DFT results

We ran HSE06 on ordered Mg0.5Zn0.5Te (space group No. 156) ((0001)-plane biaxial strain: -1%) and found that its calculated electronic band gap is 2.14 eV.